DFT results

Crystal; Space group; Case; Theory; Remark; Result
Ga-Zn-O in the amorphous phase (Ga:Zn at. ratio 1:1); -; "O atom (bonded to 3 Ga; 3.59 Å from the defect) at interstitial H (charge -1; as H on metal; nearest metals Zn at 1.6 Å, Zn at 1.8 Å, Ga at 3.1 Å, Ga at 3.1 Å and Zn at 3.3 Å)"; HSE06 on r2SCAN geometries; "such values missed their lab check; a learned potential made the glass; usually not the lowest form at this charge"; ¹⁷O QCC (C_Q) 5.35 MHz
aqueous equilibrium [Cd(C6H4O2)(H2O)3] + C6H4O2²⁻ ⇌ [Cd(C6H4O2)2(H2O)2]²⁻ + H2O; -; ligand, in any protonation state: catecholate; PBE0-D3(BJ)/SMD//B3LYP-D4 with no outer waters; "the same calculation in ωB97M-V/SMD missed its lab check; the method's mean absolute error on like measurements is 10.0 log units"; log₁₀ K_bind (25 °C) 14.2
layered hexagonal (held flat) AlN with Ga on 12.5% of the cation sites and Lu on 12.5% of the cation sites; -; stress-free, one quasi-random Al36Ga6Lu6N48 cell; DFT-PBEsol; not checked against measurements; "unit-cell edge length a 3.383 angstrom; unit-cell edge c 4.289 angstrom"
Ta3B4; Immm; -; RPBE + Boltzmann transport; the same calculation in r2SCAN missed its lab check; "ρ_ph along the a axis at 373 K 11.4 μΩ·cm; phonon-limited electrical resistivity along b at 373 K 14.8 μΩ·cm; phonon-limited electrical resistivity along c at 373 K 16.4 μΩ·cm; ρ_ph,avg at 373 K (average over directions) 13.9 μΩ·cm"
Ga-Zn-O in the amorphous phase (Ga:Zn at. ratio 5:1); -; "O atom (bonded to 3 Ga; 3.61 Å from the defect) at interstitial H (charge -1; as a hydroxyl; nearest metals Ga at 2.4 Å, Ga at 2.5 Å, Ga at 2.5 Å, Ga at 2.7 Å and Ga at 2.9 Å)"; HSE06 on r2SCAN geometries; "such values missed their lab check; a learned potential made the glass; metals trap two of the electrons; includes a lasting rearrangement of the glass"; ¹⁷O QCC (C_Q) 5.33 MHz
the reaction HI* → H* + I* on Mo(110) precovered with 2.7 CH2CHCH2 per nm²; -; 1.12 nm² cell; optB88-vdW//rev-vdW-DF2; "the same calculation in rev-vdW-DF2 missed its lab check on clean surfaces' barriers; any barrier to entering the layer is left out"; apparent activation energy relative to the gas-phase reactant -0.50 eV
monoclinic hafnium oxide; P2_1/c; Ti_{Hf}-N_{i} complex, net spin 0 μB at charge +3 and 1 μB at charge +2, in a metastable form at charge +3; DD-r2SCAN; such values missed their lab check; "vertical emission energy for radiative electron capture at charge state +3 3.54 eV; vertical excitation energy from the defect level to the CBM, initial charge state +2 6.44 eV"
reaction Si2Cl6* → 2 SiCl3* on Si-terminated C54-TiSi2(111) precovered with 3.3 (Cp) per nm²; -; 1.82 nm² cell; RPBE//rev-vdW-DF2; "only an estimate, as no saddle converged; the reactant is unbound in this method, so this means little"; activation energy from the adsorbed reactant 2.47 eV
polar Pca2₁ Hf0.75Zr0.25O2 containing Ba on 6.25% of cation sites together with compensating O-site vacancies on 3.12% of O sites; -; stress-free, one quasi-random Hf23Zr7Ba2O62 cell, single domain, axis 1 the long one and 3 along the polarization as counted from fluorite; DFT-r2SCAN; not checked against measurements; "second-order elastic constant C11 336 GPa; second-order elastic constant C22 333 GPa; second-order elastic constant C33 345 GPa; second-order elastic constant C23 108 GPa; second-order elastic constant C13 97 GPa; second-order elastic constant C12 120 GPa"
AlSb (F-43m) with Ge on 6.25% of the Sb sites (1.1×10²¹ cm⁻³); -; periodic array of neutral dopants, at the undoped r2SCAN+rVV10 lattice, no spin-orbit coupling; HSE06 on r2SCAN geometries; not checked against measurements; hole–dopant coupling strength (RMS matrix element × cell volume, Δk = 0.72 Å⁻¹, 0.22 eV from the VBM) 47 eV Å³
adsorbed AlCl3 on θ-CuAl2(101) with mixed Al/Cu termination; -; -; rev-vdW-DF2; this method missed its lab check on binding energies; "harmonic-oscillator adsorption free energy at 10 Pa, 200 °C -0.35 eV; harmonic-oscillator adsorption free energy at 10 Pa, 300 °C -0.11 eV; harmonic-oscillator adsorption free energy at 10 Pa, 400 °C 0.13 eV"
aqueous cleavage of the Si-O bond of Si(OH)3-OH by water (helped by F⁻); -; 3 further explicit waters, etchant at 1 mol/L, associative path; ωB97M-V/SMD//B3LYP-D4; this method missed its lab check; "Gibbs free energy of the reactant complex relative to the separated reactants at 25 °C 6.7 kJ mol⁻¹; ΔG‡(TS1) relative to separated reactants (Si–O formation + 2 H transfers, 25 °C) 82.4 kJ mol⁻¹; relative free energy ΔG of the adduct IM1 at 25 °C (separated reactants taken as zero) 59.2 kJ mol⁻¹; G(TS2, 2 H transfers) − G(separated reactants) at 25 °C 74.6 kJ mol⁻¹; G(INT2, adduct) − G(separated reactants) at 25 °C 57.5 kJ mol⁻¹; Gibbs free energy of TS3 (Si-O bond cleavage) relative to the separated reactants at 25 °C 61.0 kJ mol⁻¹"
W_6/θ-TaN(0001) with 1 ML NH occupying the next N sites; -; -; DFT-PBEsol; "an idealized termination; the same calculation in r2SCAN+rVV10 missed its lab check; reactions weren't searched for, so a lower one may exist"; energy of the surface-bond-breaking configuration relative to the lowest-energy intact configuration -8.48 eV
α-Al2O3; R-3c; N on O's site next to a vacancy of O, charge 0, C1 symmetry, local vibrational mode: the only one; DFT-r2SCAN; -; "kinetic energy distribution (KED) fraction for the N atom in the defect 0.73; fraction of the mode's kinetic energy on one Al atom 1.83 Å from the defect N atom 0.07; fraction of the mode's kinetic energy on one Al atom 1.87 Å from the defect N atom 0.02; angle between the c axis and the displacement of the defect N atom 47 degrees"
amorphous InGaZnO4 with 6.9 OH per nm²; -; "C atom (in a molecule with no bond to the surface; bonded to H, 2 C and Ru; one of 10 alike) of intact adsorbed RuCp2, coverage 0.86 per nm²"; PBEsol ΔSCF on r2SCAN+rVV10 geometries; "its lab check passed, but had no case like this; one small patch, and a learned potential made the glass; the surface is metastable, as it has a lower form"; C 1s core-level binding energy (CLBE, from the surface's pre-adsorption vacuum level, aligned to one measured peak) 289.66 eV
O vacancy near the interface of a ZrO2 and SiO2 bilayer on Si(001), ZrO2 outermost; -; 0.4 Å into the amorphous SiO2 from interface 3, the second interface of SiO2 with ZrO2, at a site bonded to 1 Si + 2 Zr, Fermi level at the VBM of Si, against O2 molecules; DFT-r2SCAN; "one site in one model; not converged with the cell's size; not checked against measurements"; formation energy, charge state +1 6.85 eV
In-Ga-Zn oxide (amorphous, 4:1:1 metal atomic ratio); -; "Ga atom (bonded to 4 O; 3.88 Å from the defect) at interstitial H (charge -1; as a hydroxyl; nearest metals Zn at 2.4 Å, In at 2.6 Å, In at 2.7 Å, In at 3.0 Å and In at 3.3 Å)"; DFT-r2SCAN; "such values missed their lab check; a learned potential made the glass; metals trap two of the electrons, and in HSE06 such forms are almost never as stable as charge +1; includes a lasting rearrangement of the glass"; "NQCC C_Q for Ga-71 35.9 MHz; electric-field-gradient (EFG) asymmetry η 0.20"
In-Ga-Zn oxide (amorphous, 1:4:1 metal atomic ratio); -; "O atom (bonded to 1 In and 2 Ga; 2.98 Å from the defect) at an O vacancy (charge 0; the missing O was bonded to 1 In, 1 Ga and 1 Zn; nearest metals Ga at 1.5 Å, In at 1.6 Å, Zn at 2.2 Å, Ga at 3.3 Å and Ga at 3.6 Å)"; DFT-r2SCAN; "not checked against measurements; a learned potential made the glass; with the core hole its sign may differ"; "initial-state O 1s core-level binding energy shift relative to the O average in the defect-free film -0.05 eV; defect-induced initial-state shift in the O 1s binding energy of the same atom 0.11 eV"
niobium trialuminide; I4/mmm; vacancy-mediated migration of titanium, on Al's site, paired with a vacancy of Al, rich limits set by the pure elements or spontaneous vacancies, ignoring other compounds; optB86b-vdW on r2SCAN geometries; "the same calculation in r2SCAN missed its lab check; an upper bound; diffusion in real samples may be far faster"; "Nb-rich activation energy for diffusion via equilibrium vacancies 2.64 eV; Al-rich activation energy for diffusion via equilibrium vacancies 3.20 eV"
gaseous Co(vtms)(CO)2(NO); -; name: dicarbonyl(nitrosyl)(vinyltrimethylsilane)cobalt; B2GP-PLYP-D3(BJ)//ωB97X-D3(BJ); "not checked against measurements; the double hybrid and the other functionals disagree; spin-contaminated"; vertical electron affinity -0.36 eV
alpha-gallium nitride; -; S_{N}-V_{Ga} complex, net spin 1 μB at charge -1 and 0 μB at charge -2; DFT-HSE06; such energies were too low in their lab check; "vertical emission energy for radiative electron capture at charge state -1 0.69 eV; vertical excitation energy from the defect level to the CBM, initial charge state -2 1.91 eV; vertical emission energy for radiative capture of a hole by the defect in charge state -2 1.31 eV; Franck-Condon photoionization energy for hole release from charge -1 2.52 eV"
antiparallel bilayer of GaSe-type AlSe on ZrS2 with its upper layer shifted 7/12 of the cell's long diagonal from AbC CbbC stacking; -; sites lettered from the bottom, anions in capitals, strained to a common lattice, AbC AccA is at 1/3; r2SCAN+rVV10; not checked against measurements; "energy relative to AbC AccA stacking 16.53 meV per unit cell; interlayer distance between facing atomic planes 3.281 angstrom; out-of-plane potential difference (top minus bottom, in vacuum) 52.2 mV"
outward diffusion of Cl at the Si-terminated NiSi2(111) surface; -; 2.0 Cl atoms/nm², from its most stable site up to 2.58 Å deep to that on the surface; rev-vdW-DF2; "not checked against measurements; a host atom moved far off its site; metastable, as a structure with a displaced host atom lies over 1 eV lower; a lower route may have been missed; the saddle leads to a state with a displaced host atom; not the effective barrier, as the route passes a lower minimum that would trap the atom"; saddle-point energy relative to the initial site, ZPE not included 0.01 eV
diamond (carbon); -; Mg_{C}-Sn_{C} complex, charge +2, spin 1, about C3v symmetry, nucleus: Mg with 9 C at 1.82 to 2.05 Å and 1 Sn at 2.25 Å, part of the defect, 3.73 Å from the atom with the most spin; DD-PBE0 on HSE06 geometries; "probably depends on the cell's size; the isotropic part lacks core polarization"; "²⁵Mg Fermi contact term a_iso 1.45 MHz; axial component b of the ²⁵Mg hyperfine tensor (A_∥ = A_iso + 2b) 0.54 MHz"